* Li2SrGeSe4 (I-42m, #121), (100) surface plane: r2SCAN+rVV10 surface energy γ 0.52 J/m2
* ScGa15Mo8O48 (Fmm2, #42), (100) surface plane: DFT-r2SCAN (remark: may be polar) surface energy γ 0.87 J/m2
* SnSb3 (R-3m, #166), (10-11) surface plane: r2SCAN+rVV10 surface energy γ 0.47 J/m2
* Ca2Pt7ZnP3 (I-4m2), (118) surface: DFT-r2SCAN surface energy γ 1.30 J/m2
* Hf4NiGa (P4/mcc), (101) surface, no spin: DFT-PBEsol surface energy γ 2.03 J/m2
* ScPd2In4 (P4/mmm, #123), (111) surface plane: DFT-r2SCAN (remark: perhaps lowered by a distortion) surface energy γ 1.03 J/m2
* NaLuTi2O6 (Pmc21, #26), (100) surface plane: DFT-r2SCAN surface energy γ 1.26 J/m2
* Pt2CuIn (P4/mmm), (111) surface: DFT-r2SCAN surface energy γ 1.34 J/m2
* InGaO2 (Ima2), (031) surface: DFT-r2SCAN (remark: perhaps lowered by a distortion) surface energy γ 0.53 J/m2
* ThSc3Sb4 (Cmmm, #65), (201) surface plane: r2SCAN+rVV10 surface energy γ 0.73 J/m2
* ZrTi4Be5 (P4/mmm, #123), (001) surface plane: r2SCAN+rVV10 surface energy γ 2.66 J/m2
* Sr2Mg2Al15 (R-3m, #166), (10-11) surface plane: DFT-r2SCAN surface energy γ 0.80 J/m2
* Zr3ZnGa3 (Cmcm, #63), (113) surface plane: DFT-r2SCAN surface energy γ 1.62 J/m2
* Ti4CO (Imma, #74), (211) surface plane: DFT-r2SCAN surface energy γ 2.17 J/m2
* Hf5NiSn3 (P63/mcm, #193), (10-10) surface plane, spin polarization neglected: DFT-r2SCAN surface energy γ 1.40 J/m2
* Y4ThPd15 (P4/mmm, #123), (100) surface plane: DFT-r2SCAN surface energy γ 1.71 J/m2